Formula  Symmetry  System  observed  Functional  Formation energy [eV per atom]
VSeS  R3m  -  -  r²SCAN  -0.92
SnMgAg<sub>2</sub>O<sub>4</sub>  C2/c  -  -  r²SCAN+rVV10  -1.59
AlGa<sub>3</sub>O<sub>6</sub>  Ia-3  -  -  r²SCAN  -2.35
Ho6Ni16Si7  Fm-3m  -  -  r²SCAN  -0.70
GaPt<sub>4</sub>Rh<sub>2</sub>Th<sub>2</sub>  C2/m  -  -  r²SCAN  -1.03
PtTlPb  F-43m  -  -  r²SCAN  -0.20
Lu3Cu2ZnN  Fd-3m  -  -  r²SCAN  -0.76
MoCuCsS<sub>4</sub>  I-4  -  -  r²SCAN  -0.90
VMo3O8  P1  no spin  -  r²SCAN  -2.21
Nb<sub>3</sub>HfS<sub>6</sub>  P6<sub>3</sub>22  -  -  r²SCAN  -1.43
Ta4NiRuC  F-43m  -  -  r²SCAN  -0.47
CaCd11Zn11BeO24  P1  -  -  B3LYP  -1.49
PaPdIn₅  P4/mmm  -  -  r²SCAN  -0.37
SnRh<sub>3</sub>  Pm-3m  -  -  r²SCAN  -0.24
MoIn<sub>2</sub>O<sub>6</sub>  P321  -  -  r²SCAN  -1.92
Nb<sub>4</sub>Ga<sub>19</sub>BePO<sub>40</sub>  P1  -  -  r²SCAN  -2.21
BeCO<sub>3</sub> (beryllium carbonate)  R-3c  -  BeCO3 (phase not stated): formation enthalpy -1024 kJ/mol, or -2.123 eV/atom  r²SCAN  -1.79
Cd<sub>2</sub>Nb<sub>2</sub>O<sub>7</sub> (cadmium niobate)  I4<sub>1</sub>md  -  -  r²SCAN  -2.35
La<sub>24</sub>V<sub>7</sub>O<sub>48</sub>B  P1  -  -  HSE  -3.33
Zr<sub>2</sub>ScCsN<sub>4</sub>  R-3m  -  -  r²SCAN  -1.60
Ti<sub>4</sub>Ge<sub>2</sub>N<sub>3</sub>  R-3m  -  -  r²SCAN  -1.38
CrBe<sub>11</sub>Se<sub>12</sub>  Fdd2  -  -  r²SCANh  -0.46
AgRh2O4  P2/m  -  -  r²SCAN  -0.71
ZnCuThBaSi<sub>2</sub>  P3m1  -  -  r²SCAN  -0.55